Crystal	Symmetry	Functional	Remark	net spin moment [Bohr magnetons per atom]
tetragonal YNiBN	P4/nmm	r2SCAN+rVV10	-	0.00
hexagonal LuAl₃C₃	P6₃/mmc	DFT-HSE06	-	0.00
Na2CuP	Cmcm	DFT-r2SCAN	-	0.00
HfNb3C	Pnma	DFT-r2SCAN	-	0.00
trigonal BaAg₂S₂	P3̄m1	r2SCAN+rVV10	-	0.00
orthorhombic TiCu₆Zn	Pmm2	r2SCAN+rVV10	the magnetic order is undecided	0.09
rhombohedral HfZr₂Al₄C₆	R3̄m	DFT-r2SCAN	-	0.00
monoclinic GeNbSe₆	C2/m	r2SCAN+rVV10	-	0.00